r2SCAN+rVV10 predicts that trigonal FeSn₂C₆N₆ in P-3 has an elastic modulus c15 of -1.4 GPa.
r2SCAN meta-GGA gives tetragonal Al₈Zn in I4/mmm an ε″ (interband, 0.5 eV) of 83, an ε″ (interband, 0.75 eV) of 60, an ε″ (interband, 1 eV) of 54, an ε″ (interband, 1.25 eV) of 22, an ε″ (interband, 1.5 eV) of 17 and an ε″ (interband, 2 eV) of 43.
r2SCAN + SOC gives triclinic C₂₈H₂₆N₄O₄ in P-1 a r2SCAN band gap with spin-orbit coupling of 2.55 eV.
r2SCAN meta-GGA gives fcc Nd in Fm-3m an ε″ (interband, 3 eV) of 12 and an ε″ (interband, 5 eV) of 2.1.
r2SCAN+rVV10 predicts that monoclinic InRb₂HCl₆ in Cm has a principal component of the electric field gradient at the rubidium site of 2.16 ×10²¹ V/m², an EFG asymmetry (Rb) of 0.24, an absolute value of eQV_zz/h at the rubidium nucleus of 6.98 MHz, a highest-frequency Rb NQR line of 3.52 MHz, a principal component of the electric field gradient at the indium site of 7.88 ×10²¹ V/m² and an EFG asymmetry (In) of 0.32.
r2SCAN meta-GGA predicts that La3Mg2Rh3 in P63/mcm has a number of electrons per f.u. not assigned to any atom of 0.05.
r2SCAN meta-GGA gives Ba3Tc2O7 in I4/mmm a mean Bader atomic volume of barium of 22.1 Å³, a mean Bader atomic volume of technetium of 10.3 Å³ and a mean Bader atomic volume of oxygen of 12.5 Å³.
r2SCAN+U predicts that trigonal Mn₂SrRb₃F₉ in P-3m1 has an average volume per atom of 17.0 Å^3/atom.